Simulation summary

r2SCAN predicts that Ti3MoRu [Cmcm, orthorhombic] has an average Bader volume per Ti atom of 11.3 Å3, an average Bader volume per Mo atom of 21.2 Å3 and an average Bader volume per Ru atom of 22.9 Å3.
r2SCAN gives HfPd12Sn3 [P4/mmm, tetragonal] an optical reflectivity R at 450 nm of 61 %, an optical reflectivity R at 550 nm of 64 %, an optical reflectivity R at 633 nm of 65 % and an optical reflectivity R at 650 nm of 65 %.
r2SCAN+rVV10 predicts that C24H32O5 [P1, triclinic] has a C 2p PDOS per atom integrated over occupied states of 2.8, a centroid of the occupied C 2p PDOS (E_VBM = 0) of -4.83 eV, a H 1s PDOS per atom integrated over occupied states of 0.7, a centroid of the occupied H 1s PDOS (E_VBM = 0) of -5.23 eV, an O 2p PDOS per atom integrated over occupied states of 4.5 and a centroid of the occupied O 2p PDOS (E_VBM = 0) of -3.89 eV.
r2SCAN+rVV10 gives Pa2I8Cl [C2/m, monoclinic] a DOS effective mass md* of the conduction band of 2.6 m_0, an effective density of states at the conduction band edge at 300 K of 1.1e+20 per cm³, a ΔE to next CB (same spin) of 0.22 eV, an energy separation to the opposite-spin conduction band minimum of 0.58 eV, a hole effective mass of 18 m_0 and a mdh* of 9.3 m_0.
r2SCAN gives RhInSn3 [C2/m, monoclinic] a shortest Rh–Sn bond length of 2.68 Å and a shortest Rh–In bond length of 2.72 Å.
r2SCAN+rVV10 predicts that ordered LaSe0.25S0.75 [Pm-3m, cubic] has a color coordinate L* of 61, an a* of 29, a CIE b* of 10 and a C* (CIELAB color) of 31.
r2SCAN predicts that CaNiAl9 [P63/mmc, hexagonal] has an average Bader volume per Ca atom of 15.1 Å3, an average Bader volume per Ni atom of 30.3 Å3 and an average Bader volume per Al atom of 16.4 Å3.
r2SCAN predicts that CrFeAs4 [P2/m, monoclinic] has a magnetic moment per atom of 0.00 μ_B/atom.
r2SCAN+rVV10 predicts that Ag2Br13 [P-1, triclinic] has an average Bader volume per Ag atom of 18.6 Å3 and an average Bader volume per Br atom of 30.9 Å3.
r2SCAN+U gives Ba2NiF6 [Cmce, orthorhombic] a Ba 5p PDOS per atom integrated over occupied states of 5.9, a centroid of the occupied Ba 5p PDOS (E_VBM = 0) of -9.27 eV, a Ni 3d PDOS per atom integrated over occupied states of 8.1, a centroid of the occupied Ni 3d PDOS (E_VBM = 0) of -2.29 eV, a F 2p PDOS per atom integrated over occupied states of 5.8 and a centroid of the occupied F 2p PDOS (E_VBM = 0) of -2.17 eV.
r2SCAN+rVV10 gives Ba2Ag3Sb5 [C2/c, monoclinic] a shortest Ag–Sb bond length of 2.72 Å and a shortest Ba–Ag bond length of 3.46 Å.
r2SCAN gives V4AgGaC2 [P-6m2, hexagonal] a bulk modulus of 176 GPa.